DFT results

* pristine Mo(110), surface Mo atom (bonded to 10 Mo, and to 2 C of the adsorbate; level with the adsorbate-free surface's top heavy atom; one of 2 alike) beside intact adsorbed 3-hexyne, coverage 0.89 per nm²: r2SCAN+rVV10 min. Mo-Mo bond distance 2.70 angstrom, longest Mo–Mo bond 3.19 angstrom, smallest r(Mo–C) to the adsorbed species 2.31 angstrom, d_max(Mo–C_ads) 2.32 angstrom